Simulation summary

r2SCAN+rVV10 predicts that the band of the Si-O stretch of OH bonded to Si (mixed with the Si-O stretch of O bonded to Hf and Si; one mode per cell) at the reacting site before the step (O)2Hf(NEtMe)2* + H2O → (O)2Hf(NEtMe)(OH)* + HNEtMe (earlier: Hf(NEtMe)4 binds at O-H and loses NEtMe as HNEtMe, then the grafted group loses NEtMe as HNEtMe to another O-H) on OH-terminated amorphous SiO2 (4.1 OH nm⁻²) (1.5 nm² surface cell) (remark: one small patch, and a learned potential made the glass) has a mean length of the bonds involved in the stretch of 1.603 Å, an axial component of the bond's Cartesian interatomic force constant of 30.5 eV/Å² and a contrib. of named motion to band of 55 %.